Q: What does r2SCAN meta-GGA give for the (101) surface of YScO3 (Ibca) (ending in ScO2 over O, from the bulk band edges)?
A: The ionization potential is 5.22 eV.